Simulation summary

- a shorted capacitor of polar (Pca21) HfO2 (001) between W(110) electrodes, 8 cation planes thick, bcc W strained to fit the film, abrupt single-domain model, polarization counted from cubic fluorite, with 1 O removed for each outermost cation at its top interface, polarized away from the top interface: LDA on r2SCAN+rVV10 geometries (remark: not checked against measurements; includes any change in the interface's reconstruction) energy relative to the stoichiometric interface (O2 reference at 0 K, uncorrected) 4.71 eV per O removed